When neutral V_In (site 5 of 6) in In6AlAs2Sb5 (Cm) (42-atom cell, from the pure elements) is calculated with PBEsol (remark: doubtful: it relaxed to a cell whose proportions differ from the given one's by over 8%), the E_f is 2.23 eV.